rhombohedral Ba3Mn2O8 in R-3m, gap: own, wavelength: 589, thickness: 500 by r2SCAN+U with independent particles and r2SCAN+U's gap -> polarization anisotropy of the absorption onset 0.08 eV, abs. coeff. (589 nm) 0.00 per μm, theoretical maximum solar cell efficiency for a film 500 nm thick 17.4 %, ion-clamped dielectric constant within the independent-particle approximation (IPA) 4.63
rock-salt CaO in Fm-3m, gap: G0W0, wavelength: 589, thickness: 500 by r2SCAN with independent particles and G0W0's gap -> polarization anisotropy of the absorption onset 0.00 eV, abs. coeff. (589 nm) 0.00 per μm, theoretical maximum solar cell efficiency for a film 500 nm thick 0.0 %, ion-clamped dielectric constant within the independent-particle approximation (IPA) 3.08, νd 58.0; vs expt.: electronic permittivity = 3.4 (rock salt)
PbGa2O5 in Cmcm, gap: HSE06, wavelength: 589, thickness: 500 by r2SCAN with independent particles and HSE06's gap -> polarization anisotropy of the absorption onset 0.06 eV, abs. coeff. (589 nm) 0.00 per μm, theoretical maximum solar cell efficiency for a film 500 nm thick 3.4 %, ion-clamped dielectric constant within the independent-particle approximation (IPA) 4.18
In2Se5 in C2/m by r2SCAN with independent particles and HSE06's gap -> polarization anisotropy of the absorption onset 0.36 eV, ion-clamped dielectric constant within the independent-particle approximation (IPA) 10.57, theoretical maximum solar cell efficiency for a film 500 nm thick 19.5 %, abs. coeff. (589 nm) 2.97 per μm
rhombohedral SrSn3Te4 in R-3m by r2SCAN+rVV10 with independent particles and HSE06's gap -> polarization anisotropy of the absorption onset 0.19 eV, ion-clamped dielectric constant within the independent-particle approximation (IPA) 19.88, theoretical maximum solar cell efficiency for a film 500 nm thick 21.4 %, abs. coeff. (589 nm) 62.57 per μm
AlTa2O6 in P42/mnm, gap: HSE06, wavelength: 589, thickness: 500 by r2SCAN with independent particles and HSE06's gap -> polarization anisotropy of the absorption onset 0.06 eV, abs. coeff. (589 nm) 7.81 per μm, theoretical maximum solar cell efficiency for a film 500 nm thick 27.8 %, ion-clamped dielectric constant within the independent-particle approximation (IPA) 5.80
monoclinic CrTa2O6 in P21/c, gap: HSE06, wavelength: 193, thickness: 500 by r2SCAN+U with independent particles and HSE06's gap -> polarization anisotropy of the absorption onset 0.08 eV, abs. coeff. (193 nm) 69.19 per μm, theoretical maximum solar cell efficiency for a film 500 nm thick 25.8 %, ion-clamped dielectric constant within the independent-particle approximation (IPA) 6.76